- InGaZnO4 (IGZO) in P2/m, O_i defect, ordered cations, spin moment of 1 μB in the -1 charge state and 0 μB in the -2 charge state: HISS + one-dimensional multiphonon theory with HSE06 coupling (remark: one charge is never the lowest (negative U); such values missed their lab check badly, and real capture can be far faster) electron capture cross section by direct multiphonon emission at 300 K for the defect in charge state -1 1.9e-17 cm²
- hydroxylated α-cristobalite SiO2(101) with 4.9 single silanols per nm², reaction O-SiH(NMe2)2* + N2O → O-Si(NMe2)2(OH)* + N2 (oxidant's insertion; following O-H* + SiH(NMe2)3 → O-SiH(NMe2)2* + HNMe2; the grafted Si is bonded to one O of the surface), 1.63 nm² surface cell: ωB97M-V//r2SCAN+rVV10 (remark: not checked against measurements) activation energy from the adsorbed state 2.29 eV, TS energy vs. separated reactants 1.93 eV, backward barrier from the adsorbed products 6.72 eV, effective energy barrier including the desorption step (largest climb from any state to any later state) 2.29 eV
- an adlayer of Cp on Mo(321), 1.67 nm² cell: r2SCAN+rVV10//rev-vdW-DF2 (remark: not checked against measurements; a forced packing, past saturation) adsorbate formation energy averaged over the layer, 4.8 nm⁻², with chemical potentials set by CH4(g) and H2(g) 5.08 eV, adsorbate formation energy averaged over the layer, 5.4 nm⁻², with chemical potentials set by CH4(g) and H2(g) 5.61 eV
- hydroxylated monoclinic HfO2(001) with a bridging OH coverage of 7.6 per nm², in which 7.6 OH per nm² have been replaced by Cl, reaction OH(surface) + HCl(g) → Cl(surface) + H2O(g), 1.05 nm² surface cell: rev-vdW-DF2//r2SCAN+rVV10 (remark: not checked against measurements) average ΔE of reaction over the coverage range from zero to the present coverage 0.15 eV, interval-averaged reaction energy (coverage from 5.7/nm² to the current coverage) 0.39 eV
- the reaction Ru(C6H6)(chd)* + O* → Ru(cyclo[CH2CHCHCHCHCH])(C6H6)* + OH* on Ru(0001) precovered with 7.5 O per nm², 1.59 nm² cell, chd: 1,3-cyclohexadiene: RPBE//rev-vdW-DF2 energy barrier measured from the isolated adsorbed reactants 0.93 eV
- the gas-phase ion-pair formation e⁻ + Ge(SiH3)2 → Ge(SiH3)⁺ + SiH3⁻ + e⁻: PBE0-D3(BJ)//ωB97X-D3(BJ) (remark: not checked against measurements) thermochemical reaction threshold ΔE(0 K) 8.72 eV
- In2O3 with an amorphous structure, O atom (neighbours In at 2.12 Å (which has 5 O), In at 2.15 Å (5 O), In at 2.24 Å (4 O), In at 2.43 Å (5 O); 2.59 Å from the defect) at interstitial H (charge -1; as H on metal; nearest metals In at 1.9 Å, In at 1.9 Å, In at 2.6 Å, In at 2.6 Å and In at 3.8 Å): HSE06 on r2SCAN geometries (remark: such values missed their lab check; a learned potential made the glass; usually not the lowest form at this charge) oxygen-17 quadrupolar coupling C_Q 2.15 MHz, asymmetry parameter of the nuclear quadrupole interaction 0.65